PBEsol+DMFT at 600 K, paramagnetic predicts that VCrGaN (P6₃mc) (double counting: following, bands: pbesol, kelvin: 600) has a band gap of the paramagnetic state from DMFT of 0.0 eV, a long-time local moment from DMFT of 1.96 Bohr magnetons and an instantaneous on-site magnetic moment m_inst (DMFT) of 2.68 Bohr magnetons.